compound, theory, remark, result
cubic ScAl3(100)/orthorhombic BaTiO3(100), r²SCAN+rVV10, this method failed a lab check: work of separation, ideal work of separation 2.35 J m⁻²
hexagonal C(0001)/rosiaite-type PbSb2O6(11-20), r²SCAN+rVV10, this method failed a lab check: work of separation, ideal work of separation 0.28 J m⁻²
trigonal PtS2(0001)/cubic BaSe(100), r²SCAN+rVV10, -, ideal work of separation 0.40 J m⁻²; shortest interatomic distance across the interface 3.31 angstrom; interface dipole 0.88 eV
tetragonal Ti5Si4(100)/cubic AlSb(110), r²SCAN+rVV10, this method failed a lab check: work of separation, ideal work of separation 1.90 J m⁻²